Task: estimate the r²SCAN result for a Zn atom (bonded to 4 O; to 5 O without the defect; 2.36 Å from the defect) at an O vacancy holding one H (charge -1; as H on metal; the missing O was bonded to 1 In and 3 Zn; nearest metals In at 1.6 Å, In at 1.8 Å, Zn at 2.0 Å, Zn at 3.6 Å and In at 3.9 Å) in non-crystalline InGaZnO4 formed by cooling at 270 kelvin per picosecond (remark: not checked against measurements; a learned potential made the glass; metals trap two of the electrons, and in HSE06 such forms are almost never as stable as charge +1; includes a lasting rearrangement of the glass; without the cell's charged background, about 0.2 eV higher per unit of positive charge; with the core hole its sign may differ).
Answer: initial-state Zn 1s core-level shift (CLS) from the mean Zn binding energy in the defect-free film 0.29 eV and change in the atom's initial-state Zn 1s binding energy on introducing the defect 0.67 eV